orthorhombic LiMnSnO4 in Imma
functional: r2SCAN+U
K0: 111 GPa

triclinic Na3BiO(OH)4·2H2O in P-1
functional: r2SCAN+rVV10
K0: 34 GPa

tetragonal CeMg(PO4)2 in I-4m2
functional: r2SCAN+rVV10
K0: 140 GPa

monoclinic Ca2PdGa3 in Cm
functional: DFT-r2SCAN
K0: 64 GPa

trigonal Li3YBi2 in P-3m1
functional: r2SCAN+rVV10
K0: 43 GPa

trigonal Ac3Fe2O9 in P-3m1
functional: r2SCAN+U
K0: 145 GPa

orthorhombic Na4As3 in Cmcm
functional: r2SCAN+rVV10
K0: 29 GPa

hexagonal AcHgTl in P63mc
functional: r2SCAN+rVV10
K0: 56 GPa

orthorhombic PbNb8O14 in Pbam
functional: DFT-r2SCAN
K0: 192 GPa

rhombohedral Ni3TeSe in R3
functional: r2SCAN+rVV10
K0: 113 GPa

trigonal Sc6O in P-31m
functional: DFT-r2SCAN
K0: 73 GPa

monoclinic ReGe2 in C2/m
functional: DFT-r2SCAN
K0: 172 GPa